1. Nb2Ti3C5 (C2/m), (100) surface, d_slab = 4.4 Å: v2-sregTM DOS within ~0.2 eV of EF 0.636 states/eV per atom
2. Y2FeC2 (C2/m), (001) surface, d_slab = 16.9 Å: r2SCAN meta-GGA DOS within ~0.2 eV of EF 0.452 states/eV per atom, spin polarisation of the electronic states near the Fermi level -7.43 %, maximum atom-resolved spin moment 1.906 μB
3. Au4CuGa, (010) film, about 11 Å thick ({001} on the underlying tetragonal axes), with Ag for the outermost Au: DFT (PBEsol) (remark: doubtful) DOS within ~0.2 eV of EF 0.355 states/eV per atom
4. Mg2Y3 (P4/mmm), (101) surface, d_slab = 10.9 Å: BEEF-vdW DOS within ~0.2 eV of EF 1.423 states/eV per atom